Simulation summary

compound, case, method, remark, core-level Ag 3d binding-energy shift (relative to Ag on Cd's site at charge -1) [eV], initial-state part of the Ag 3d shift (relative to Ag on Cd's site at charge -1) [eV], final-state (screening) part of the Ag 3d shift (relative to Ag on Cd's site at charge -1) [eV]
zinc blende cadmium telluride, "Ag–Cl complex (Ag(Cd)–Cl(Te)), charge 0, atom: Ag with 3 Te at 2.71 Å, part of the defect", r²SCAN ΔSCF, "such values missed their lab check, which had only other elements", 0.55, 0.39, 0.16